At the r2SCAN with HSE06 band edges level, Ti on Zn's site in MgZn3Se4 (P-43m) (an ordered alloy) (remark: such peaks were too low in GaN; this method missed its lab check on levels) shows a PL peak position for radiative hole capture by the 0 charge state of 1.34 eV.
At the r2SCAN with HSE06 band edges + a polaron self-interaction correction level, a K atom occupying an Al lattice site in YAG (Y3Al5O12) (on the 16a site with 6 O neighbours at a mean 1.92 Å) (remark: a lower state may be missing; such peaks were too low in GaN) shows a luminescence band maximum for radiative capture of an electron by the defect with charge -1 of 2.64 eV.